According to r²SCAN+rVV10, a surface Si atom (bonded to 4 Ni and Si, and to C of the adsorbate; 0.2 Å above the adsorbate-free surface's top heavy atom) beside reacted Pt(MeCp)Me3 (split into C8H13Pt (on Si) and CH3 (on Si)) on bare (010) surface of NiSi (space group Pnma, b < a and b < c) (coverage 0.89 per nm²) (remark: the thin slab distorts; the surface is metastable, as it has a lower form; other products may be lower) has a shortest bond length Si-Ni of 2.29 Å, a longest bond length Si-Ni of 2.45 Å, a bond length Si-Si of 2.45 Å and a bond length Si-C (to the adsorbate) of 1.90 Å.